Computed values

| Formula | System | Method | Remark | Result |
|---|---|---|---|---|
| acid hydrolysis of the Si–C bond in Si(OH)2F-CH2SiH3 (a cluster model of SiC or SiCO) by H3O⁺ in aqueous solution | 3 more waters included explicitly, 1 mol dm⁻³ etchant, proceeds directly with no adduct | ωB97M-V/C-PCM//B3LYP-D4 | this method missed its lab check; probably too high, as the hydronium must stay beside the bond | ΔG of the reactant complex vs. separated reactants (25 °C) 36.7 kJ mol⁻¹; relative Gibbs free energy of transition state 1 (H transfer, 25 °C, separated reactants = 0) 169.7 kJ mol⁻¹; G(intermediate) − G(separated reactants) with the bond still intact at 25 °C 157.9 kJ mol⁻¹; relative Gibbs energy of the post-reaction complex (25 °C, separated reactants as zero) -18.4 kJ mol⁻¹ |
| gas-phase dissociative ionization e⁻ + Mo(C2Me2)(CO)4 → Mo(CO)4 + MeC≡CMe⁺ + 2 e⁻ | C2Me2: 2-butyne | B2GP-PLYP-D3(BJ)//ωB97X-D3(BJ) | not checked against measurements | thermochemical onset at 0 K 11.20 eV |
| low-density amorphous InGaZnO4 (5.24 g/cm³) | nearest metal to an H on metal at an O vacancy holding one H (charge -1; with two electrons trapped on metals) | LAK ΔSCF on r²SCAN geometries | not checked against measurements; a learned potential made the glass; some sites may ionize in a larger cell; most sites are probably less stable than at charge +1 | 1σ spread of the Zn 2p core-level binding-energy shift over 8 sites where that atom is Zn 0.38 eV |
| In-Ga-Zn oxide (amorphous, 1:4:1 metal atomic ratio) | In atom (neighbours O at 2.11, 2.12 and 2.16 Å; nearest metal Ga at 3.35 Å; 1.6 Å from the defect) with the most spin in its sphere at an O vacancy (charge +1; the missing O was bonded to 1 In and 2 Ga; nearest metals In at 1.6 Å, Ga at 2.6 Å, Ga at 3.1 Å, Zn at 3.3 Å and Ga at 3.4 Å) | r2SCAN | a learned potential made the glass; this form is never the stable one in HSE06 | spin-up minus spin-down s-electron count in the atomic PAW sphere 0.213 electrons; p-orbital spin population in the atom's PAW sphere 0.091 electrons; d spin density integrated over the atom's PAW sphere -0.002 electrons |
| interstitial boron at the Σ = 11 (113)[1-10] symmetrical tilt grain boundary in fluorite-type CoSi2 | 0.94 nm² per solute atom | RPBE | not checked against measurements; the fracture surfaces are metastable | solute-induced change in the work of separation per solute atom in the Rice-Wang model, solute staying where cleavage leaves it (negative = embrittling) 0.39 eV |
| an extra Re atom in amorphous Ru50Ta50 | relaxed from the largest voids, mean over sites | r2SCAN | a learned potential made the glass | Bader charge of Re at its equilibrium site -0.56 e; Bader volume of Re at its equilibrium site 17.8 Å3; on-site magnetic moment of rhenium in its relaxed configuration 0.0 μ_B; minimum interatomic distance to Re at its resting site 2.47 Å |
| a single Rh adatom on W(211) | - | transition-state theory on r²SCAN+rVV10 with PBEsol's prefactor | this method missed its lab check on barriers; the program warned about an electronic state; the slab's magnetism may be an artefact; the prefactor is assumed, and may be tenfold off | rate constant kex(25 °C) per path for exchange with a surface atom 7.6e-23 s⁻¹; rate constant kex(100 °C) per path for exchange with a surface atom 6.3e-16 s⁻¹; rate constant kex(250 °C) per path for exchange with a surface atom 4.8e-08 s⁻¹; rate constant kex(400 °C) per path for exchange with a surface atom 0.0011 s⁻¹ |
| SiCl3N(CH3)2(ads) on TiSi2(021) (C49 structure, Si termination, a < c < b) | - | r²SCAN+rVV10//rev-vdW-DF2 | the same calculation in rev-vdW-DF2 missed its lab check | adsorption energy, with more negative values meaning stronger binding -0.70 eV; E_form relative to CH4, NH3, SiH4, HCl and H2 gases -1.70 eV |
| Si(111) with a full layer of H, one on each top Si atom | etch step (*Si)SiCl3 + HF(g) + H2O(g) → *SiH + H2O(g) + SiCl3F(g) (HF breaking the last Si-Si back bond, with H2O as the proton's relay), surface area of 1.15 nm² per cell | r²SCAN+rVV10 | the saddle covers only a later part of the step | zero-point correction to the activation barrier from the adsorbed state -0.03 eV; zero-point energy correction to the transition-state energy, relative to the separated reactants 0.12 eV |
| fcc-Cu(111)/melt-quenched-Ti2ON/fcc-Cu(111) stack with a barrier of about 10 Å | minimum energy among 3 small samples, stack listed from the bottom, parallel close-packed rows, electrodes aligned with each other | RPBE | the same calculation in r2SCAN missed its lab check; a learned potential made the glass | lowest unrelaxed work of separation among the cuts 2.09 J/m2; work of separation after relaxation at the weakest rigid cleavage plane 1.22 J/m2; rigid work of separation between the lower Cu and the Ti2ON 2.09 J/m2; unrelaxed separation work between the Ti2ON and the overlying Cu 2.15 J/m2 |
| reaction of SiH2Cl2 with HN(CH3)2 to form SiHCl2N(CH3)2 and H2 in the gas phase | - | PW6B95-D3(BJ)//ωB97X-D3(BJ) | the same calculation in ωB97M-V missed its lab check on activation energies | Δ‡H at 298 K (singlet PES, referenced to separated reactants) 112.8 kJ mol⁻¹ |
| clean Co(0001) surface | reaction CoCp2 → C10H9Co* + H* (by C-H scission; CoCp2 = bis(cyclopentadienyl)cobalt) at a full inhibitor layer of aniline (bound by aniline → C6H6N* + ½ H2; 2.0 per nm²), at a gas pressure of 10 Pa, in a 1.47 nm² simulation cell | transition-state theory on rev-vdW-DF2//r²SCAN+rVV10 | not checked against measurements; an unconfirmed saddle; assumes that the H is carried off; its electronic state is in doubt; the inhibitors move aside, over an unknown barrier; with estimated vibrations | common logarithm of the net per-site reaction rate in s⁻¹ at 150 °C, competition from other reactions ignored -1.1; common logarithm of the net per-site reaction rate in s⁻¹ at 250 °C, competition from other reactions ignored -1.1; common logarithm of the net per-site reaction rate in s⁻¹ at 350 °C, competition from other reactions ignored -1.1 |